Simulation summary

r2SCAN meta-GGA run on SrCo2Sb2 (space group I4/mmm), (101) surface plane, d_slab = 12.0 Å finished: vacuum work function = 4.7 eV
r2SCAN meta-GGA run on TaSi2 (tantalum disilicide) (space group P3212), substitutional Ti impurity at the Si site, 1-in-18 replacement finished: substitution energy E_sub = 0.8 eV
MS0 run on NiAl5 (space group P-3m1) (remark: doubtful: it includes the strain energy of another functional's geometry) finished: E_f = -0.2 eV atom⁻¹
r2SCAN meta-GGA run on KAuGa2Te4 (space group I-4) finished: DOS near E_F (about ±0.4 eV) = 0.237 states/eV per atom
r2SCAN meta-GGA run on BaSrPt2Ga2 (space group P-3m1), (11-20) surface, 6.5 Å film finished: average nearest-neighbor distance = 2.734 angstrom, extent of the slab's atomic coordinates along the surface normal = 4.818 angstrom, shortest nearest-neighbor distance = 2.399 angstrom
r2SCAN meta-GGA run on NbPt2 (space group Immm), (110) surface plane, d_slab = 11.4 Å finished: DOS near E_F (about ±0.2 eV) = 0.657 states/eV per atom
r²SCAN+rVV10 run on Ti2Mn2Ir2ZnAl (space group P-4m2), neutral vacant Ti site (site 2 of 2), cell size N_atoms = 32 finished: DOS near E_F (about ±0.4 eV) = 0.558 states/eV per atom, spin polarisation in the vicinity of the Fermi level = 6.85 %, net spin magnetization integrated over the cell = 31.46 μ_B, max. atomic spin moment m_s = 4.005 μ_B
MEAM (force field) run on CrCo5 (space group C2/m), (100) surface plane, d_slab = 14.7 Å finished: E_surf = 2.0 J/m^2
HSE06 hybrid DFT run on TiMo11 (space group Cmmm) finished: DOS near E_F (about ±0.4 eV) = 0.428 states/eV per atom
r2SCAN meta-GGA run on VMoN2 (space group P-6m2), (11-20) surface, 8.4 Å film finished: DOS near E_F (about ±0.2 eV) = 0.415 states/eV per atom
HSE06 hybrid DFT run on MgNi2P2 (space group I4/mmm), (100) surface plane, d_slab = 7.6 Å finished: theoretical bandgap = 0.0 eV
r2SCAN meta-GGA run on Hf4ZnInN2 (space group P-6m2), Al substituting for Zn, 1 in 4 finished: substitution energy E_sub = -0.4 eV